We ran LDA on the (010) surface of Bi2AsS2 (C2/m) (4.0 Å film) and found that its conduction band minimum below the vacuum level is 4.04 eV. We ran HSE06 on the (001) surface of LiLaGe2 (Pnma) (5.4 Å film) (remark: doubtful: this k-mesh is coarse for a metal) and found that its conduction band minimum below the vacuum level is 2.93 eV. When the (010) surface of InGaNAs (Cm) (5.5 Å film) is calculated with HSE12s (remark: doubtful: this k-mesh is coarse for a metal), the conduction band minimum below the vacuum level is 4.11 eV. We ran BEEF-vdW on a sheet of AcTlI and found that its conduction band minimum below the vacuum level is 3.70 eV. When a 2D sheet of Mo<sub>3</sub>S<sub>5</sub>Te (Cm, no. 8) (2 layers) is calculated with HISS (remark: doubtful), the conduction band minimum below the vacuum level is 3.63 eV. We ran HISS on the (010) surface of InAl3As3Sb (Cm) (10.4 Å film) and found that its conduction band minimum below the vacuum level is 4.20 eV. When the (111) surface of UN2 (Fm-3m) (15.1 Å film) is calculated with mTASK, the conduction band minimum below the vacuum level is 3.93 eV. When a (010) film of PbS2 (about 10 Å thick, with Sn for the outermost Pb) is calculated with N12-SX, the conduction band minimum below the vacuum level is 3.42 eV.